First-principles data

Q: What does HISS+SOC give for HfTiWPd (space group P4mm) (using the HfTiNbPd cell parameters)?
A: The average DOS within approximately ±0.2 eV of the Fermi level is 0.550 states/eV per atom and the average Fermi velocity is 4.639 10⁵ m/s.

Q: What does r2SCAN give for In$_{3}$Al$_{2}$N$_{4}$Sb (space group Imm2)?
A: The average DOS within approximately ±0.2 eV of the Fermi level is 0.143 states/eV per atom.

Task: estimate the LDA result for Au4AgIn (space group C2/m) (+1.6% uniaxial strain along [001], other dimensions held).
Answer: average DOS within approximately ±0.2 eV of the Fermi level 0.307 states/eV per atom, ΔE vs. the undeformed cell 2.935 meV atom⁻¹ and uniaxial stress (tension positive) 3.159 GPa

Task: estimate the r2SCAN result for ScCdNi$_{4}$ (space group F$\bar{4}$3m) (using the ScMnNi$_{4}$ cell parameters).
Answer: average DOS within approximately ±0.2 eV of the Fermi level 0.599 states/eV per atom

Task: estimate the PBEsol result for Pb$_{3}$Ge$_{5}$ (space group Pmm2).
Answer: average DOS within approximately ±0.2 eV of the Fermi level 0.170 states/eV per atom, shear modulus (VRH average) 19.08 GPa, polycrystalline Young's modulus (Hill) 50.33 GPa, ν$_{VRH}$ 0.319, v$_{L}$ (polycrystal) 3.199 km s⁻¹ and polycrystalline transverse sound velocity 1.649 km s⁻¹

Q: What does PBEsol give for Ti$_{4}$CO (space group P2/m)?
A: The average DOS within approximately ±0.2 eV of the Fermi level is 0.929 states/eV per atom.

Q: What does PBEsol give for Na$_{3}$HgF$_{6}$ (space group R3) (P = 16 GPa) (remark: doubtful: the average over energy may be far from the value at the Fermi level itself, and can even change the other way)?
A: The average DOS within approximately ±0.2 eV of the Fermi level is 0.914 states/eV per atom.

Q: What does MS2 give for antiperovskite Mn3HgN (space group Pm-3m) (remark: not the ground state)?
A: The average DOS within approximately ±0.2 eV of the Fermi level is 0.416 states/eV per atom, the spin polarization near the Fermi level is -57.58 % and the maximum site-projected spin moment is 3.400 μB.

Q: What does WC give for Hf$_{3}$Ti$_{2}$In (space group Cmmm)?
A: The average DOS within approximately ±0.2 eV of the Fermi level is 1.240 states/eV per atom.

Q: What does PBEsol give for NbRu$_{5}$Al$_{4}$ (space group P4/mmm)?
A: The average DOS within approximately ±0.2 eV of the Fermi level is 0.620 states/eV per atom, the shear modulus (VRH average) is 112.7 GPa, the polycrystalline Young's modulus (Hill) is 289.5 GPa, the elastic stiffness coefficient c$_{11}$ is 360.2 GPa, the elastic stiffness coefficient c$_{12}$ is 150.7 GPa and the elastic stiffness coefficient c$_{13}$ is 155.5 GPa.

Task: estimate the OFR2 result for NbFe$_{4}$Pd (space group F$\bar{4}$3m).
Answer: average DOS within approximately ±0.2 eV of the Fermi level 0.962 states/eV per atom, spin polarization near the Fermi level -42.44 % and maximum site-projected spin moment 1.900 μB

Task: estimate the r2SCAN result for Sc$_{4}$C$_{2}$SbAs (space group P$\bar{6}$m2).
Answer: average DOS within approximately ±0.2 eV of the Fermi level 0.276 states/eV per atom

Task: estimate the LDA (VWN) result for MoPd$_{4}$ (space group I4/m) (ε$_{biax}$ = +2% in the (001) plane).
Answer: average DOS within approximately ±0.2 eV of the Fermi level 0.815 states/eV per atom

Q: What does vdW-DF3-opt2 give for ordered LaGe$_{0.5}$Si$_{0.5}$ (space group Pmc2$_{1}$)?
A: The average DOS within approximately ±0.2 eV of the Fermi level is 0.850 states/eV per atom.

Task: estimate the optB88-vdW result for Zr$_{3}$NiO (space group Cmcm) (ε$_{biax}$ = +1.5% in the (010) plane).
Answer: average DOS within approximately ±0.2 eV of the Fermi level 0.704 states/eV per atom

Q: What does r2SCAN+rVV10 give for MnSe$_{2}$ (space group P6$_{3}$/mmc) (using the VSe$_{2}$ cell parameters)?
A: The average DOS within approximately ±0.2 eV of the Fermi level is 0.313 states/eV per atom, the spin polarization near the Fermi level is 97.81 % and the maximum site-projected spin moment is 3.420 μB.
When unstrained MnSe2 (cubic, Pa-3) is measured, the ordered moment is 5 μB (for Mn, 4.2 K).

Task: estimate the LDA result for AuAl (space group P63/mmc) (on the lattice of AuSn).
Answer: average DOS within approximately ±0.2 eV of the Fermi level 0.506 states/eV per atom and average Fermi velocity 8.569 10⁵ m/s

Task: estimate the r2SCAN+SOC result for YPd$_{6}$Sb (space group P4/mmm).
Answer: average DOS within approximately ±0.2 eV of the Fermi level 0.419 states/eV per atom

Task: estimate the WC result for Ti6InSn (space group P-6m2).
Answer: average DOS within approximately ±0.2 eV of the Fermi level 0.935 states/eV per atom

Q: What does PBEsol give for Ti$_{2}$TaVC$_{2}$ (space group Cm)?
A: The average DOS within approximately ±0.2 eV of the Fermi level is 0.738 states/eV per atom, the shear modulus (VRH average) is 46.10 GPa, the polycrystalline Young's modulus (Hill) is 127.8 GPa, the orientationally averaged unscreened plasma frequency is 3.477 eV, the orientationally averaged ρλ figure of merit is 13.00 10⁻¹⁶ Ω m² and the ν$_{VRH}$ is 0.386.

Q: What does WC give for AuZn (space group P213) (remark: doubtful: the k-mesh, or the interpolation on it, may be too coarse)?
A: The average DOS within approximately ±0.2 eV of the Fermi level is 0.240 states/eV per atom.

Task: estimate the r2SCAN result for Ti$_{3}$AsN (space group P6$_{3}$/mmc).
Answer: average DOS within approximately ±0.2 eV of the Fermi level 1.059 states/eV per atom

Task: estimate the HSE06 result for BaInSi$_{2}$Ge (space group Imm2).
Answer: average DOS within approximately ±0.2 eV of the Fermi level 0.290 states/eV per atom

Task: estimate the LDA result for Ru$_{5}$Al$_{3}$ (space group P$\bar{6}$m2).
Answer: average DOS within approximately ±0.2 eV of the Fermi level 0.704 states/eV per atom